DFT results

BaCe₂FeS₅ [#140] / r²SCAN / valence-band separation Ev1 − Ev2 within the VBM spin channel 0.00 eV / splitting between the highest spin-up and highest spin-down valence states 0.11 eV
Al₂TeSeCl₂ [#8] / r²SCAN+rVV10 / EFG Vzz (Te) -4.20 ×10²¹ V/m² / tellurium electric field gradient (EFG) asymmetry parameter 0.87 / EFG Vzz (Se) -8.18 ×10²¹ V/m² / selenium electric field gradient (EFG) asymmetry parameter 1
Sr₃GaAlSi₂ [#44] / r²SCAN / stiffness coefficient c11 121 GPa / stiffness coefficient c12 17.1 GPa / stiffness coefficient c13 21.9 GPa / stiffness coefficient c22 82.8 GPa / stiffness coefficient c23 24.0 GPa / stiffness coefficient c33 93.9 GPa
FeB-type NdPt / r²SCAN / modulus of rigidity (G) 31.5 GPa / Young's modulus 85.6 GPa / Poisson ratio (ν) 0.36 / mass density 11.7 g/cm^3 / hydrostatic bulk modulus 100 GPa / universal anisotropy 0.34
Ba3Sb2Se7 [C2/c] / r²SCAN+rVV10 / average Bader charge of Ba 1.46 e / average Bader charge of Sb 0.91 e / average Bader charge of Se -0.89 e
K2NaBP2 [C2/m] / r²SCAN+rVV10 / VB1–VB2 splitting 0.10 eV
Tl2AuBr4 [P4/mmm] / HSE06 / calculated minimum vertical gap between the valence and conduction bands 1.41 eV / calculated band gap with SOC 1.31 eV
Zr₄NiCu [#97] / r²SCAN / interband part of Im ε(ω) at a photon energy of 3 eV 14 / interband part of Im ε(ω) at a photon energy of 5 eV 8.1
BaAgScSe₂S [#63] / r²SCAN / nearest-neighbour bond length d(Ag–S) 2.50 Å / nearest-neighbour bond length d(Ag–Se) 2.57 Å / nearest-neighbour bond length d(Sc–S) 2.75 Å / nearest-neighbour bond length d(Ba–S) 3.16 Å
Pd₅In₆ [#71] / r²SCAN / bare plasma frequency ωpl 5.47 eV / rms Fermi velocity ⟨v_F²⟩^(1/2) 8.47 ×10⁵ m/s / interconnect figure of merit ρλ 14.4 ×10⁻¹⁶ Ω m² / ωp,min 4.68 eV / maximum plasma frequency 5.94 eV / ρ0λ along the best axis 12.4 ×10⁻¹⁶ Ω m²
MnCu7 [Fm-3m] / r²SCAN / E_f 0.01 eV per atom
MgMnF₄ [#15] / r²SCAN+U / volume per atom 11.4 Å³/atom
TlPb₂PuCl₈ [#10] / r²SCAN+U / Pu magnetic moment 4.72 μB
Ba₂Au₄Sn₃Bi [#115] / r²SCAN / barium 5d density of states at the Fermi energy per eV per barium atom 0.49 / gold 5d density of states at the Fermi energy per eV per gold atom 0.12 / tin 5s density of states at the Fermi energy per eV per tin atom 0.062 / tin 5p density of states at the Fermi energy per eV per tin atom 0.60 / bismuth 6s density of states at the Fermi energy per eV per bismuth atom 0.037 / bismuth 6p density of states at the Fermi energy per eV per bismuth atom 0.53
Mg₂Rh₃Sb₂ [#160] / r²SCAN / reflectivity at 450 nm 36 % / reflectivity at 550 nm 44 % / reflectivity at 633 nm 54 % / reflectivity at 650 nm 57 %
Pd₁₃S₂ [#2] / r²SCAN / K0 148 GPa